DFT results

Compound	Space group	Theory	Result
Pd6PtAu2Hg9	Cmmm	r2SCAN	heat of formation -0.1 eV atom⁻¹
K2Cu2HfTe4	C222	r2SCAN	calculated E_gap 1.6 eV
Zr3C2As2	P-3m1	r2SCAN	modulus of rigidity 86.8 GPa; Young's modulus E 220 GPa
Mg10Cd4SnTe16	Imm2	r2SCAN, of the electrons alone, at long wavelengths	refractive index 2.459; Δn 0.010